Simulation summary

K3NaO2 in P-3m1 by SevenNet-0+D3(BJ) (machine-learned potential) (remark: doubtful: it relaxed to a cell whose proportions differ from the given one's by over 8%) => G_VRH 6.98 GPa, Hill-averaged Young's modulus 18.09 GPa, elastic modulus C11 40.07 GPa, elastic modulus C12 11.67 GPa, elastic modulus C13 6.16 GPa, elastic modulus C33 17.54 GPa